crystal  symmetry  case  functional  remark  surface energy [J/m^2]
ordered Cd0.8Zn0.2Te  I-4  (100) face, 15.2 Å film  LDA  doubtful: it includes the strain energy of another functional's geometry  0.60
cadmium tin selenide CdSn3Se4  R-3m  (10-10) face, 6.0 Å film  r²SCAN  doubtful: it includes the strain energy of another functional's geometry  0.29